Ti8InC4 (I4/m)
functional: LDA
calculated Eg: 0.00 eV

Al2SSe2 (Cc)
functional: HSE
calculated Eg: 3.69 eV